Calculated properties

Pd4Cu5 (I4/mmm), (110) surface, 17.0 Å film | r2SCAN meta-GGA | mean distance to the nearest neighbour: 2.595 Å | distance between the film's outermost nuclei: 15.37 Å | shortest distance between two atoms: 2.570 Å